Computed values

- (O2)_i in a-InGaZnO4, charge 0, as a triplet O2 molecule, with O bonded to no metal, and O bonded to Zn at 2.46 Å: r2SCAN meta-GGA (remark: a learned potential made the glass) O–O bond length 1.214 Å, largest harmonic vibrational wavenumber with only the defect atoms free to move 1516 cm-1, Bader charge averaged over those O atoms -0.07 e
- self-trapped holes (a peroxide at charge +2) in amorphous In-Ga-Zn oxide (In:Ga:Zn = 4:1:1), charge +2, as a peroxide ion, with O bonded to In at 2.18 Å, In at 2.25 Å, and O bonded to Zn at 2.04 Å, In at 2.38 Å, In at 2.57 Å: r2SCAN meta-GGA (remark: a learned potential made the glass) O–O bond length 1.496 Å, largest harmonic vibrational wavenumber with only the defect atoms free to move 849 cm-1, Bader charge averaged over those O atoms -0.70 e
- peroxide O-O dimer (self-trapped holes, defect charge +2) in amorphous Ga-Zn-O (2:1 Ga:Zn), charge +2, as a peroxide ion, with O bonded to Ga at 1.94 Å, Zn at 2.04 Å, and O bonded to Ga at 2.05 Å, Zn at 2.06 Å, Zn at 2.33 Å: r2SCAN meta-GGA (remark: a learned potential made the glass; the holes would rather be in the valence band) O–O bond length 1.497 Å, largest harmonic vibrational wavenumber with only the defect atoms free to move 825 cm-1, Bader charge averaged over those O atoms -0.71 e
- interstitial O2 molecule in a-InGaO with In:Ga = 2:1, charge -2, as a peroxide ion, with O bonded to Ga at 2.19 Å, In at 2.23 Å, In at 2.27 Å, and O bonded to In at 2.18 Å, In at 2.20 Å: r2SCAN meta-GGA (remark: a learned potential made the glass) O–O bond length 1.459 Å, largest harmonic vibrational wavenumber with only the defect atoms free to move 913 cm-1, Bader charge averaged over those O atoms -0.71 e
- interstitial O2 in an amorphous In–Ga–Zn oxide with atomic ratio In:Ga:Zn = 1:4:1, charge -2, as a peroxide ion, with O bonded to Ga at 1.88 Å, Ga at 2.23 Å, and O bonded to Ga at 1.95 Å, In at 2.24 Å: r2SCAN meta-GGA (remark: a learned potential made the glass) O–O bond length 1.463 Å, largest harmonic vibrational wavenumber with only the defect atoms free to move 931 cm-1, Bader charge averaged over those O atoms -0.73 e
- interstitial O2 in an amorphous In–Ga–Zn oxide with atomic ratio In:Ga:Zn = 2:1:2, charge -2, as a peroxide ion, with O bonded to Ga at 2.01 Å, Zn at 2.14 Å, and O bonded to Ga at 2.04 Å, In at 2.17 Å: r2SCAN meta-GGA (remark: a learned potential made the glass) O–O bond length 1.462 Å, largest harmonic vibrational wavenumber with only the defect atoms free to move 922 cm-1, Bader charge averaged over those O atoms -0.71 e
- O at an interstitial site in amorphous In-Ga oxide (In:Ga = 1:1 at. ratio), charge 0, as a peroxide ion, with O bonded to Ga at 1.91 Å, In at 2.34 Å, and O bonded to In at 2.13 Å, In at 2.28 Å: r2SCAN meta-GGA (remark: a learned potential made the glass) O–O bond length 1.488 Å, largest harmonic vibrational wavenumber with only the defect atoms free to move 871 cm-1, Bader charge averaged over those O atoms -0.71 e
- interstitial O2 molecule in a-InGaO with In:Ga = 1:5, charge -2, as a peroxide ion, with O bonded to Ga at 1.97 Å, Ga at 2.10 Å, and O bonded to Ga at 1.99 Å: r2SCAN meta-GGA (remark: a learned potential made the glass) O–O bond length 1.473 Å, largest harmonic vibrational wavenumber with only the defect atoms free to move 882 cm-1, Bader charge averaged over those O atoms -0.72 e
- O_i in a-In-Ga-Zn-O (In:Ga:Zn = 5:1:3), charge 0, as a peroxide ion, with O bonded to Zn at 2.02 Å, Zn at 2.03 Å, In at 2.40 Å, and O bonded to In at 2.13 Å, In at 2.14 Å: r2SCAN meta-GGA (remark: a learned potential made the glass) O–O bond length 1.498 Å, largest harmonic vibrational wavenumber with only the defect atoms free to move 873 cm-1, Bader charge averaged over those O atoms -0.72 e
- interstitial O in amorphous In2O3, charge 0, as a peroxide ion, with O bonded to In at 2.13 Å, and O bonded to In at 2.11 Å, In at 2.17 Å: r2SCAN meta-GGA (remark: a learned potential made the glass) O–O bond length 1.485 Å, largest harmonic vibrational wavenumber with only the defect atoms free to move 864 cm-1, Bader charge averaged over those O atoms -0.71 e
- O at an interstitial site in amorphous In-Zn oxide (In:Zn = 1:1 at. ratio), charge 0, as a peroxide ion, with O bonded to Zn at 1.99 Å, Zn at 2.16 Å, In at 2.21 Å, and O bonded to Zn at 2.12 Å, Zn at 2.19 Å, In at 2.30 Å: r2SCAN meta-GGA (remark: a learned potential made the glass) O–O bond length 1.489 Å, largest harmonic vibrational wavenumber with only the defect atoms free to move 845 cm-1, Bader charge averaged over those O atoms -0.72 e
- O at an interstitial site in amorphous In-Zn oxide (In:Zn = 1:2 at. ratio), charge 0, as a peroxide ion, with O bonded to Zn at 1.94 Å, In at 2.29 Å, In at 2.55 Å, and O bonded to Zn at 1.99 Å, In at 2.18 Å: r2SCAN meta-GGA (remark: a learned potential made the glass) O–O bond length 1.485 Å, largest harmonic vibrational wavenumber with only the defect atoms free to move 858 cm-1, Bader charge averaged over those O atoms -0.70 e
- O at an interstitial site in amorphous In-Ga oxide (In:Ga = 3:1 at. ratio), charge 0, as a peroxide ion, with O bonded to In at 2.23 Å, In at 2.24 Å, and O bonded to In at 2.07 Å, In at 2.17 Å: r2SCAN meta-GGA (remark: a learned potential made the glass) O–O bond length 1.458 Å, largest harmonic vibrational wavenumber with only the defect atoms free to move 931 cm-1, Bader charge averaged over those O atoms -0.68 e
- peroxide-type STH defect (q = +2) in a-InGaZnO (In/Ga/Zn = 1/2/1), charge +2, as a peroxide ion, with O bonded to Ga at 1.92 Å, In at 2.48 Å, and O bonded to Ga at 2.10 Å, In at 2.18 Å, Zn at 2.22 Å: r2SCAN meta-GGA (remark: a learned potential made the glass; the holes would rather be in the valence band) O–O bond length 1.510 Å, largest harmonic vibrational wavenumber with only the defect atoms free to move 824 cm-1, Bader charge averaged over those O atoms -0.72 e
- an interstitial O2 molecule in amorphous In-Zn oxide (In:Zn = 1:3), charge -2, as a peroxide ion, with O bonded to Zn at 1.91 Å, Zn at 2.10 Å, and O bonded to Zn at 2.17 Å, In at 2.26 Å, In at 2.34 Å: r2SCAN meta-GGA (remark: a learned potential made the glass) O–O bond length 1.476 Å, largest harmonic vibrational wavenumber with only the defect atoms free to move 877 cm-1, Bader charge averaged over those O atoms -0.71 e
- interstitial O2 in an amorphous In–Ga–Zn oxide with atomic ratio In:Ga:Zn = 5:1:6, charge 0, as a triplet O2 molecule, with O bonded to no metal, and O bonded to In at 2.60 Å: r2SCAN meta-GGA (remark: a learned potential made the glass) O–O bond length 1.209 Å, largest harmonic vibrational wavenumber with only the defect atoms free to move 1528 cm-1, Bader charge averaged over those O atoms -0.08 e